Computed values

a collision-limit estimate on ωB97M(2)//PBE0-D3(BJ) gives the gas-phase reaction GeCl2(PH3) → GeCl2 + PH3 (remark: not checked against measurements) a log10 of an upper bound on the high-pressure rate constant in s⁻¹ (200 °C) of 12.9.